Calculated properties

At the r²SCAN+rVV10 level, a slab model of the orthorhombic Pca21 ZrO₂ (111) surface (free-standing, 3 cation layers) (polar axis along c, 4 O per surface replaced by 2 F each, per 46 Å² cell) (remark: the same calculation in HSE06 missed its lab check; it may have no barrier to the lower form; only metastable; the k-mesh can miss a band edge) shows an ionisation energy from the bulk band edge (polarisation's positive face) of 9.27 eV and an ionization energy from the bulk VBM at the negative polar surface of 9.79 eV.